First-principles data

At the r2SCAN+SOC level, β-WO$_3$ (space group #60) (at 12 GPa) (remark: doubtful: the result may have an error that comes from the set-up or the analysis) shows a harmonic mean of the directional hole effective masses of 3.959 mₑ.
According to OFR2, HfV (space group Pm-3m) (spins up-up-down-down) has a density of electronic states g(E) within roughly 0.4 eV on either side of the Fermi level of 0.814 states/eV per atom and a largest local magnetic moment (spin contribution) of 2.025 μB.
According to PBEsol, CdZnS$_2$ (space group #38) has a computed band gap of 0.00 eV.
At the PET-OMAD-S (machine-learned potential) level, KLiTlP (space group #160) shows a V/N of 25.9 A^3/atom.
According to HISS, MgVF$_6$ (space group #12) (-1% biaxial strain in the (100) plane) has a largest local magnetic moment (spin contribution) of 0.833 μB.
According to MACE-MPA-0 (machine-learned potential), Sr3SiO (space group Pnma) (+1.2% biaxial strain in the (001) plane) has an elastic strain energy of 2.095 meV per atom and an avg. in-plane stress (+ = tension) of 1.057 GPa.
According to PBEsol, LaInS2 (space group R-3m) has an E$_{form}$ of -1.41 eV/atom.
According to OFR2, LaAlO (space group P4/nmm) (+2% biaxial strain in the (001) plane, other dimensions held) has a density of electronic states g(E) within roughly 0.2 eV on either side of the Fermi level of 0.535 states/eV per atom, an elastic strain energy of 6.052 meV per atom and an avg. in-plane stress (+ = tension) of 2.528 GPa.
According to CHGNet 0.3.0 (machine-learned potential), CaYB$_2$S$_6$ (space group #148) (at 1.5 GPa) has a V/N of 21.8 A^3/atom.
According to PET-OMat-S+D3(BJ) (machine-learned potential), RbLiSe (space group #129) (-1.2% uniaxial strain along [100]) has an elastic strain energy of 0.477 meV per atom and an axial stress under uniaxial loading (tensile positive) of -0.526 GPa.
According to HSE06, Ga$_6$PSb$_5$ (space group #47) (remark: doubtful: it includes the strain energy of another functional's geometry) has an E$_{form}$ of 0.19 eV/atom.
According to r2SCAN, CaLaCuSSe2 (space group Cmcm) has a computed band gap of 1.43 eV.